Simulation summary

Crystal, Space group, System, Method, Theoretical bandgap energy [eV], expt.
Sr3Al2Si2(0 1 0) slab, Immm, film thickness 4.8 Å, HSEsol, 0.00, -
Ti2NiAu(1 1 0) slab, P4mm, film thickness 4.5 Å, HISS, 0.00, -
ordered Mg0.5Cd0.5S0.5Se0.5(1 0 0) slab, Pmn21, film thickness 8.3 Å, HSE06 hybrid DFT, 3.19, -
Y4Ni3PdSi2, Cm, -, r2SCAN meta-GGA, 0.00, -
RuCo3(10-10) slab, P-3m1, film thickness 4.4 Å, HSE06 hybrid DFT, 0.00, -
Y2NiAl, P4/mmm, -, DFT-LDA, 0.00, -
Y3Se2, R-3c, -, HSE06 hybrid DFT, 0.00, -
MnP-type palladium monosilicide, Pnma, -, DFT-LDA, 0.00, "band gap = 0 eV (B31, a metal, no gap)"
Y6ZnSe5(0 1 0) slab, C2/m, film thickness 12.1 Å, HSE06 hybrid DFT, 0.00, -
Hf3O, P6322, -, BLYP, 0.00, -
CuIrS2(11-20) slab, R-3m, film thickness 10.7 Å, r²SCAN+SOC, 0.42, -
MgTi, P4/nmm, "(101) surface, 10.9 Å film", PBEsol+DMFT, 0.00, -
NiAgIn2(1 0 0) slab, Imm2, film thickness 8.8 Å, DFT (PBEsol), 0.00, -
KAgF5(1 0 0) slab, C2/m, film thickness 8.5 Å, HSE06 hybrid DFT, 0.00, -
Ta3Nb8(0 0 1) slab, C2/m, film thickness 18.6 Å, HSE06 hybrid DFT, 0.00, -
niobium pentoxide (Nb2O5), P-1, -, r²SCAN+rVV10, 2.65, Nb2O5 (U3O8 type): band gap = 3.3 eV
In4HgSe3(1 1 0) slab, Pmn21, film thickness 12.0 Å, r2SCAN meta-GGA, 0.50, -
W2RuNi, I4/mmm, "(100) surface, 7.6 Å film", MS1, 0.00, -
Pd8Au2Te, C2/m, "(100) surface, 20.6 Å film", HSE12s, 0.00, -
AuNiBi2(10-10) slab, P-3m1, film thickness 3.8 Å, r2SCAN meta-GGA, 0.00, -
YSc2Cu, -, "(110) film, about 8 Å thick (on the ordered crystal's own axes)", MS0, 0.00, -
Ti3Nb2Al2(0001) slab, R-3m, film thickness 20.0 Å, HSE06 hybrid DFT, 0.00, -
Mg3VRh4, P4/mmm, -, HISS, 0.00, -
Ag5BiTe6(0 1 0) slab, C2/m, film thickness 18.6 Å, HSE06 hybrid DFT, 0.00, -